First-principles data

* Nb2WMo3 (space group Cmm2), -3% biaxial strain in the (001) plane: GGA-PBE atomic volume 16 A^3/atom
* PbBi<sub>2</sub>S<sub>2</sub>Te<sub>2</sub> (space group I-4m2): GGA-PBE theoretical energy gap 0.0 eV
* Bi2Te2S, sheet, +3.6% uniaxial strain along a shortest lattice vector: GGA-PBE hole effective mass (harmonic mean over directions) 0.253 m0, E<sub>strained</sub> − E<sub>unstrained</sub> 6.890 meV/atom, σ<sub>2D</sub> (uniaxial, tensile positive) 1.992 N/m
* ordered CuIn<sub>0.5</sub>Ga<sub>0.5</sub>O<sub>2</sub> (space group P-3m1): GGA-PBEsol theoretical smallest valence-to-conduction band gap at the same k-point 0.981 eV
* InGa<sub>2</sub>N<sub>3</sub> (space group P3m1): DFT-LDA atomic volume 12 A^3/atom
* ordered In<sub>0.5</sub>GaAl<sub>0.5</sub>O<sub>3</sub> (space group R3), under uniaxial strain of -1% in the [11-20] direction: GGA-PBEsol c lattice constant 13.62 Å, crystallographic density D<sub>x</sub> 6.237 g/cm³, mean NN distance 1.926 Å, shortest Ga–neighbor distance in the first coordination shell 1.934 Å, distance from gallium to the furthest atom in its first coordination sphere 2.122 Å, average transverse strain 0.328 %
* Li<sub>2</sub>HfMoO<sub>6</sub> (space group R3): SCAN (remark: doubtful) electron effective mass 1.52 m0
* Fe<sub>3</sub>AlSi (space group Pm-3m): GGA-PBEsol wavenumber of the lowest-lying optical phonon at the Brillouin zone centre (negative if imaginary) -108.2 1/cm
* MgZnO2 (space group P3m1): GGA-PBE wavenumber of the lowest-lying optical phonon at the Brillouin zone centre (negative if imaginary) 129.7 1/cm, ⟨ε<sub>∞</sub>⟩ 3.767, directionally averaged long-wavelength refractive index 1.941
* HfSn<sub>3</sub>S<sub>8</sub> (space group I-42m): GGA-PBE E<sub>f</sub> -0.5 eV/atom
* ordered K<sub>0.5</sub>Li<sub>0.5</sub>O<sub>4</sub>I (space group R-3m), under 5 GPa: GLLB-SC (remark: doubtful) hole effective mass (harmonic mean over directions) 3.002 m0
* W<sub>2</sub>NbCN<sub>2</sub> (space group Pm): GGA-PBEsol average distance from the W site to the atoms in its nearest-neighbour shell 2.081 Å